Simulation summary

Task: estimate the r2SCAN+rVV10 result for initially bare Cu(110), after adsorbing 16.7 H per nm² (0.72 nm² cell) (remark: a rebuilt layer, which a real surface needn't reach; from a provisional projection).
Answer: mean H-Cu ICOHP for added H bonded to 3 Cu -1.33 eV and mean H-Cu bond order (ICOBI) for added H bonded to 3 Cu 0.17